Computed values

When a (100)-oriented Ag2HgSiSe4 surface [I-42m, No. 121] (film thickness 8.8 Å) is calculated with DFT-PBEsol, the surface energy is 0.46 J/m².